DFT (LDA) run on gadolinium-doped HfO2 in the polar Pca2_1 phase, Gd on 6.25% of cation sites with compensating V_O on 1.56% of O sites, lattice-matched to the polar phase's (111) plane under -3% biaxial strain, own minimum-energy orientation, cation disorder from a single Hf30Gd2O63 SQS (remark: not checked against measurements) finished: pseudocubic short-axis length = 4.968 Å, intermediate pseudocubic lattice parameter = 5.004 Å, max(apc, bpc, cpc) = 5.131 Å
DFT (r2SCAN) run on gallium-doped Hf0.25Zr0.75O2 in the polar Pca2_1 phase, Ga on 12.5% of cation sites with compensating V_O on 3.12% of O sites, no applied stress, one SQS realization with cell contents Zr21Hf7Ga4O62 (remark: the polar phase is strongly distorted) finished: orientationally averaged static dielectric constant, clamped cell = 27.8, clamped static relative permittivity along a (long axis) = 20.6, static dielectric tensor component ε22 at constant strain = 28.3, static dielectric constant along the polar c axis at fixed strain = 34.4
HSE06-D3(BJ)//r2SCAN+rVV10 run on amorphous Si2N2O with 1.7 NH2, 3.4 OH and 3.4 NH per nm², etch step (*NH)(*O)Si(OH)2 + H2O(g) → (*O)Si(OH)3 + *NH2 (H2O breaking the Si-N back bond, with a neighbouring group of the surface as the proton's relay; once the site has reacted with 1 H2O), at the Si that starts bonded to O at 1.62, O at 1.63, O at 1.66 and N at 1.71 Å, whose 1.71 Å bond breaks, 1.18 nm² cell (remark: its edge-sharing tetrahedra may be unusually reactive; one patch of a glass that a learned potential made; one site of one small amorphous model; the surface is metastable, as it has a lower form) finished: calculated Eg of the thin slab with adsorbed products, surface states included = 4.94 eV
r2SCAN with semicore states run on amorphous In-Ga-Zn-O (In:Ga:Zn = 5:1:6), O atom (bonded to 3 In at 2.09 to 2.13 Å), quenched structure 6, no defects (remark: such values missed their lab check; a learned potential made the glass) finished: nuclear quadrupole coupling constant C_Q of ¹⁷O = 4.22 MHz
LAK on r2SCAN geometries run on amorphous Ga-Zn oxide (Ga:Zn = 5:1), O atom (bonded to 2 Ga and 2 Zn at 1.81 to 2.25 Å), defect-free, quenched sample 8 (remark: such values missed their lab check; a learned potential made the glass; the sign means little, as η is near 1) finished: nuclear quadrupole coupling constant C_Q of ¹⁷O = -2.67 MHz
HSE06 + one-dimensional multiphonon theory run on IGZO in P2/m, fluorine-fluorine pair (F_i–F_i), ordered cations, spin moment of 1 μB in the -1 charge state and 0 μB in the -2 charge state, with the -2 state in a metastable geometry (remark: one charge is never the lowest (negative U); other routes probably dominate; such values missed their lab check badly, and real capture can be far faster) finished: direct multiphonon electron capture cross-section at room temperature, charge state -1 = 5.2e-18 cm², direct multiphonon electron capture cross-section at 150 K, charge state -1 = 2.6e-18 cm², direct multiphonon electron capture cross-section at 450 K, charge state -1 = 6.3e-18 cm², direct multiphonon rate coefficient for electron capture at room temperature into the defect with initial charge q = -1 = 1.2e-10 cm³/s, thermal activation energy of σn near 300 K, electron capture at q = -1 = 0.02 eV, direct MPE hole capture cross section at room temperature (initial charge -2) = 5.1e-16 cm²
DFT (r2SCAN) run on Zn2SnO4 (P4122) with W on 3.12% of the Zn sites (7.7×10²⁰ cm⁻³), periodic array of neutral dopants, site beside 6 O, at the undoped r2SCAN lattice, site symmetry 2, no spin-orbit coupling (remark: not checked against measurements) finished: penetration of the Fermi level into the conduction band = 0.978 eV
PBEsol on HSE06 geometries run on monoclinic ZrO2 in P21/c, Ru on Zr's site, charge -1, spin 1/2, about C1 symmetry, nucleus: O with 3 Zr at 2.14 to 2.26 Å and 1 Ru at 2.16 Å, 2.16 Å from the atom with the most spin finished: ¹⁷O isotropic hyperfine coupling constant = -8.88 MHz, anisotropic ¹⁷O hyperfine coupling constant b (A∥ = a + 2b) = -4.32 MHz, oxygen-17 quadrupole coupling constant (QCC) = -2.47 MHz, site spin magnetisation (Voronoi-cell integration) = 0.025 electrons
r2SCAN ΔSCF on r2SCAN+rVV10 geometries run on AlN(0001), with three F for every four top Al atoms, Ti atom (bonded to 4 Cl, and to 2 F of the surface) of intact adsorbed TiCl4, coverage 1.00 per nm² (remark: not checked against measurements; the slab has an unscreened polarization field; a bond of the surface opens; less sure for a transition metal in a compound) finished: Ti 2p3/2 BE shift, initial-state part (reference: Ti bonded to 4 Cl in gas-phase TiCl4) = 1.33 eV
harmonic transition-state theory on RPBE//rev-vdW-DF2 run on the reaction Al(CH3)3* → Al(CH3)2* + CH3* on Al-terminated RuAl(100) precovered with 2.5 (EtCp) per nm², 1.61 nm² cell (remark: the barrier may be far too high, as the path may not begin at the reactant's lowest pose; the saddle has no imaginary mode on a rigid slab; the layer rearranges into a higher form than its reference, and a lower one may exist; the search may have missed a lower arrangement of the layer; any barrier to entering the layer is left out) finished: log10 of the probability of reaction per impinging gas molecule at 300 °C, provided the layer does not block it = -27.3
DFT (r2SCAN) run on SiO2 on (110) silicon, Si dangling bond (backed by three Si, a centre of the Pb family) near the interface, 0.8 Å into the Si from interface 2, total charge 0, reaction: Si• + H2 → Si-H + H (remark: one path at one site in one model; the same calculation in HSE06 missed its lab check) finished: reaction energy ΔEr with non-interacting reactants and non-interacting products = 1.34 eV
r2SCAN+rVV10 run on amorphous SiO2 surface carrying 4.1 × 10¹⁴ OH/cm², loss peak (mostly the symmetric C-H stretch of CH3 bonded to C) in the infrared difference spectrum (after less before, reacting groups only, field normal to the surface, 20 cm-1 line width) of the step O-H* + O-Ru(EtCp)* → (O)2Ru* + EtCpH (earlier: Ru(EtCp)(dmpd) binds at O-H and loses dmpd as Hdmpd; dmpd = 2,4-dimethylpentadienyl), 1.5 nm² surface cell (remark: such values missed their lab check in r2SCAN+rVV10; one small patch, and a learned potential made the glass; the product may have lower forms) finished: harmonic vibrational wavenumber ν̃ = 3019 cm⁻¹
r2SCAN+rVV10 run on tetragonal (P42/nmc) Hf0.5Zr0.5O2 with Se on 3.12% of the anion sites, no applied stress, one SQS realization with cell contents Hf16Zr16O62Se2 (remark: this method missed its lab check; the tetragonal cell is distorted, and is tetragonal only on average) finished: energy relative to the polar orthorhombic Pca2_1 phase = 29.9 meV per formula unit
HSE06 on r2SCAN geometries run on amorphous Ga-Zn oxide (Ga:Zn = 1:1), Zn atom (bonded to 4 O; 3.94 Å from the defect) at interstitial H (charge +1; as a hydroxyl; nearest metals Ga at 2.4 Å, Zn at 2.4 Å, Ga at 2.7 Å, Ga at 2.7 Å and Zn at 2.9 Å) (remark: such values missed their lab check; a learned potential made the glass; includes a lasting rearrangement of the glass) finished: ⁶⁷Zn quadrupole coupling constant (C_Q) = 25.6 MHz
DFT (PBEsol) run on Al0.75Sc0.25N:Ca,Si (4.17 and 4.17 cat%, respectively), layered hexagonal structure with the layers fixed flat, no applied stress, one SQS realization with cell contents Al32Sc12Si2Ca2N48 (remark: not checked against measurements) finished: cell length a = 3.426 Å, c-axis lattice constant = 4.256 Å
r2SCAN with semicore states run on amorphous In-Ga-Zn-O (In:Ga:Zn = 3:2:1), O atom (bonded to 1 In and 2 Zn at 1.89 to 2.00 Å), quenched structure 8, no defects (remark: such values missed their lab check; a learned potential made the glass; the sign means little, as η is near 1) finished: nuclear quadrupole coupling constant C_Q of ¹⁷O = 4.39 MHz
hybrid DFT (HSE06) run on magnesium oxide in Fm-3m, vacancy-aluminum pair (v_Mg–Al_Mg), charge 0, spin 1/2, about Cs symmetry, nucleus: Mg with 6 O at 2.00 to 2.22 Å, 2.22 Å from the atom with the most spin (remark: HSE06, which gave the structure, may spread the hole too far; its structure isn't quite that of the measured centre; the isotropic part lacks core polarization) finished: principal value of A(²⁵Mg) with the lowest magnitude = 3.78 MHz, intermediate-magnitude principal value of the ²⁵Mg hyperfine tensor = 6.33 MHz, ²⁵Mg principal hyperfine coupling constant of largest magnitude = 6.33 MHz
DFT (r2SCAN) run on amorphous In-Zn-O with In:Zn = 1:5, O atom (bonded to 1 In and 3 Zn; 3.12 Å from the defect) at an O vacancy holding one H (charge +1; as H on metal; the missing O was bonded to 2 In and 2 Zn; nearest metals Zn at 2.0 Å, Zn at 2.0 Å, In at 2.2 Å, In at 2.9 Å and Zn at 3.2 Å) (remark: such values missed their lab check; a learned potential made the glass) finished: nuclear quadrupole coupling constant C_Q of ¹⁷O = 1.93 MHz, EFG asymmetry parameter η = 0.34
r2SCAN+rVV10 run on bare bixbyite In2O3(111), etch step SOCl2(g) → Cl (on 2 In) + SOCl (on 1 In and 1 O), with the surface's In-O parted (SOCl2 breaking its S-Cl bond), 1.78 nm² cell (remark: not checked against measurements) finished: ΔE_ads prior to reaction (< 0 when bound) = -1.06 eV, energy of reaction (infinitely separated reactants to product) = -2.95 eV
ωB97M-V//ωB97X-D3(BJ) run on gaseous V(SiClF2)Cl3 finished: spin multiplicity M of the ground electronic state = 2
ωB97M-V//r2SCAN+rVV10 run on pyridine adsorbed on diamond(111), with one H on each top C atom, molecular adsorption, coverage 1.14 nm⁻² (remark: not checked against measurements) finished: binding energy to the surface (negative if bound) = -0.51 eV
rev-vdW-DF2 on r2SCAN+rVV10 geometries run on SiOₓ (amorphous, x = 1.75, cell formula Si40O70), reaction Si-O + H2 → Si-H + H-O of one molecule with one Si-O bond, attack on Si bonded to 4 O, cleaving one typical 1.61 Å bond to O that bridges 2 Si at 123° (remark: the same calculation in r2SCAN+rVV10 missed its lab check on reaction energies; the glass is a bond-switching model) finished: energy change on reaction, starting from the free gas and the gas-free glass (negative when favoured) = 1.81 eV
HSE06 (partly with r2SCAN force constants) + T-matrix and Boltzmann transport run on c-boron arsenide, interstitial phosphorus atom, charge +1, defect conc. 1E20 cm-3, w/o free-carrier scattering (remark: the same calculation in r2SCAN missed its lab check on dopants that give free carriers; from a small supercell, whose images affect the defect strongly) finished: lattice thermal conductivity at room temperature with a boundary scattering length of 20 nm = 16.8 W/(m K), lattice thermal conductivity at room temperature with a boundary scattering length of 100 nm = 37.4 W/(m K), lattice thermal conductivity at room temperature with a boundary scattering length of 1000 nm = 57.5 W/(m K)
DD-PBE0 run on V_O+H complex in a-InHfO with In:Hf = 5:1, electron chemical potential at the CBM, 10 sampled sites that can bind excess electrons (remark: a learned potential made the glass; not checked against measurements) finished: fraction of sites for which q = +1 is the stable charge state = 90 %, fraction of sites for which q = -1 is the stable charge state = 10 %
harmonic transition-state theory on rev-vdW-DF2 run on reaction RhCl(CO)* → RhCl* + CO* on Si-terminated MnP-type RhSi(011) (axes b < a < c) precovered with 3.8 Cl per nm², supercell area of 1.58 nm² (remark: this method missed its lab check on clean surfaces' barriers; the barrier may be too high, as the path starts above the reactants' lowest state; the saddle has no imaginary mode on a rigid slab) finished: log10 kf(200 °C) in s⁻¹ = 1.1, log10 kf(300 °C) in s⁻¹ = 3.0, log10 kf(400 °C) in s⁻¹ = 4.4, log10 of the backward rate constant in site⁻¹ s⁻¹ at 300 °C and unit coverages = 5.7
DFT (r2SCAN) run on interstitial oxygen near the interface between amorphous HfO2 and the underlying amorphous InGa3Zn2O8, 0.4 Å into the amorphous InGa3Zn2O8 from interface 2, bonded to 1 Ga + 1 Hf + 1 O at charge 0, bonded to 1 Ga + 2 Hf + 1 Zn at charge -2 (remark: one site in one model; the same calculation in HSE06 missed its lab check) finished: U_eff = E(q+1) + E(q−1) − 2E(q) at q = -1 = -0.36 eV
DFT (r2SCAN) run on cobalt incorporated on the nickel sublattice at the Σ5 (210) symmetric tilt grain boundary about [001] in CsCl-type NiAl, solute concentration per unit boundary area: 5.45 nm⁻² (remark: the solute's site lies off the boundary plane; the functionals differ on the solute's moment) finished: Co impurity moment = 0.83 μ_B
DFT (r2SCAN) run on Zn diffusion along the coincidence interface of Cu(111) with C-terminated 3C-SiC(-1-1-1), periodic interface cell with 13:9 surface cells, 13.9° between the lattices, SiC strain -1.4% × -1.4% (remark: this method missed its lab check; an idealized interface) finished: activation energy for migration of the Zn–vacancy pair on Cu sites along [-101] = 0.68 eV, activation energy for migration of the Zn–vacancy pair on Cu sites along [1-21] = 0.68 eV
DFT (r2SCAN) run on ordered Mg0.125Zn0.875Se in F-43m, silicon at the magnesium position, atomically ordered alloy finished: unpaired-spin count for q = +2 = 0.0, unpaired-spin count for q = +1 = 1, unpaired-spin count for q = 0 = 0.0
DD-PBE0 on HSE06 geometries run on zincblende boron nitride, chromium at the boron position, charge -1, spin 2, about Cs symmetry, nucleus: N with 3 B at 1.50 to 1.51 Å and 1 Cr at 1.84 Å, 1.84 Å from the atom with the most spin finished: ¹⁴N isotropic hyperfine coupling constant = -2.98 MHz, dipolar hyperfine coupling T of ¹⁴N (A∥ = A_iso + 2T) = -0.41 MHz, ¹⁴N quadrupole coupling constant e²qQ/h = -1.89 MHz, site spin magnetisation (Voronoi-cell integration) = 0.027 electrons
DFT (PBEsol) run on Ru-site Cu at the commensurate RuAl(110)/TaN(0001) heterointerface, with TaN in the WC structure type and Ta-terminated, 1.51 nm² of interface per solute atom, surface cell ratio 6:10, relative rotation 24.7°, residual TaN strain 1.6% / -0.5% (remark: not checked against measurements; an idealized interface, with no sites tried inside the TaN) finished: lowest segregation energy, referenced to a substitutional site in bulk RuAl (negative values favour segregation) = 0.03 eV
hybrid DFT (HSE06) run on ordered Hf0.5Zr0.5O2 in Pc, yttrium-lanthanum pair (Y_Hf–La_Hf), polar orthorhombic phase, Hf and Zr in alternate (001) planes, charge -1, spin 1/2, about C1 symmetry, nucleus: Zr with 7 O at 2.04 to 2.30 Å, 4.04 Å from the atom with the most spin (remark: this charge is never the stable one; the isotropic part lacks core polarization) finished: ⁹¹Zr anisotropic hyperfine coupling constant b (A∥ = a + 2b) = -5.30 MHz